1. perovskite-phase BaTiO3 with Bi occupying 2 of the Ba sites and Sc occupying 2 of the Ti sites in 8 formula units, single stress-free SQS cell, Cm: r2SCAN+rVV10 (remark: not checked against measurements) oxygen character of the valence-band-edge states 0.98, fraction of Ti character at the bottom of the conduction band 0.87, fraction of O character at the bottom of the conduction band 0.06, fraction of Sc character at the bottom of the conduction band 0.05
2. rutile TiO2 with 2 Sc_Ti and 1 V_O per 24-f.u. cell, minimum-energy configuration among those examined, symmetry P1, at zero applied stress: r2SCAN+rVV10 (remark: not checked against measurements) oxygen character of the valence-band-edge states 0.98, fraction of Ti character at the bottom of the conduction band 0.94, fraction of O character at the bottom of the conduction band 0.05
3. anatase TiO2:In,V (1 In and 1 V at Ti sites, 16-formula-unit cell), minimum-energy configuration among those examined, symmetry P1, at zero applied stress: r2SCAN+rVV10 (remark: not checked against measurements) oxygen character of the valence-band-edge states 0.96, fraction of V character at the bottom of the conduction band 0.75, fraction of O character at the bottom of the conduction band 0.15, fraction of Ti character at the bottom of the conduction band 0.10